Simulation summary

Compound  Symmetry  System  Theory  Remark  Result
Ti2CO  I4_1/amd  (110) face, 9.0 Å thick film  GGA-PBEsol  -  electronic density of states near the Fermi level (within about 0.2 eV) 0.370 states/eV per atom
BaAgSi  P6_3/mmc  (11-20) face, 4.4 Å thick film  HISS  -  work function 2.90 eV
SrMg2Zn2  I4/mmm  (100) face, 11.0 Å thick film  HSEsol  -  calculated band-gap energy 0.00 eV
Cs2SrCdAs2  P-4m2  -  rMS-RPBEl  -  average volume per atom 38.5 Å³/atom
La5As2P2Sb  C2/m  -  MACE-MPA-0 (machine-learned potential)  -  average volume per atom 30.0 Å³/atom
cubic V4GaS8  -  (001) face, 14.3 Å thick film  r2SCAN+rVV10  -  work function 5.31 eV
Mg2NbPd3  P4/mmm  -  HSE  doubtful: it includes the strain energy of another functional's geometry  formation energy per atom -0.67 eV/atom
Ni3Fe  P4/nmm  (100) surface, 7.3 Å film  r2SCAN+rVV10  -  work function 4.27 eV
Ag5Cu  P4/mmm  -  r²SCAN  -  average volume per atom 16.3 Å³/atom
Sn5Si2Ge7  R3m  -  r²SCAN  -  lattice parameter a 4.212 angstrom; lattice parameter c 72.74 angstrom
BaRu2As2  -  film, in (101) orientation,, thickness t ≈ 8 Å (ordered-cell indices), Sb substitution at the outermost As sites  DFT-LDA  -  work function 4.60 eV
Ba2Mg6Sn3  P-62m  (10-10) face, 7.6 Å thick film  HISS  -  calculated band-gap energy 0.00 eV
As2OS2  P1  sheet, 2 layers  DFT-LDA  -  electron affinity χ 4.01 eV
In3SeF7  -  two-dimensional crystal  GGA-PBEsol  doubtful  electron affinity χ 4.52 eV
FeCoSi  Pnma  (010) face, 5.6 Å thick film  DFT-LDA  -  net magnetic moment μ 0.97 μB/atom
ordered Ni2Ge0.5Si0.5  Pmn2_1  (100) face, 3.7 Å thick film  DFT-LDA  -  electronic density of states near the Fermi level (within about 0.2 eV) 0.977 states/eV per atom